1. K3ScCl6 (space group #148): HSE06 theoretical E_g 5.8 eV
2. ordered In0.6Ga0.4As0.2Sb0.8 (space group #160): PBEsol0+SOC theoretical E_g 0.5 eV
3. CuHg2InSe4 (space group #82): HSE06 theoretical E_g 0.3 eV
4. ordered In0.8Ga0.2P0.6As0.4 (space group #160), +3% uniaxial deformation along [11-20]: HSE06 theoretical E_g 0.6 eV
5. Fe4Zn3GaAl4 (space group #44): HSE06 theoretical E_g 0.0 eV
6. PtN2O2 (space group #166), at 2 GPa: r2SCAN+D3(BJ) theoretical E_g 2.0 eV
7. ordered ZnSe0.5Te0.5 (space group #122): LDA+U theoretical E_g 1.3 eV; vs experiment: ZnSe0.5Te0.5 (alloy, F-43m): band gap = 2.3 eV
8. ordered GaP0.4As0.4Sb0.2 (space group #160): HSE06 theoretical E_g 0.5 eV
9. La2O2Te (lanthanum oxytelluride) (space group #139): M06-HF theoretical E_g 7.6 eV
10. Al2BAs2Sb (space group #44), lattice parameters set to Ga2BAs2Sb values: WC theoretical E_g 0.8 eV
11. Ga2S2Te (space group #109), +1.5% (110) biaxial strain, out-of-plane dimension fixed: HSE06 theoretical E_g 3.0 eV
12. Hf2HgI2Br2 (space group C2/m): HSE06 (remark: doubtful: it relaxed to a cell whose proportions differ from the given one's by over 8%) theoretical E_g 1.2 eV
13. Ir2AuZn3 (space group #65): HISS theoretical E_g 0.0 eV
14. VMnFeSn (space group F-43m), on the lattice of TaMnFeSn: SCAN (remark: doubtful) theoretical E_g 0.0 eV
15. Cd2HgSeTe2 (space group #8), [001], [010] shear strain component = +1.12%: PBEsol (remark: doubtful: the gap is so narrow that the bands may be crossed or inverted) theoretical E_g 0.0 eV
16. Ta5Mo (space group #12): HISS theoretical E_g 0.0 eV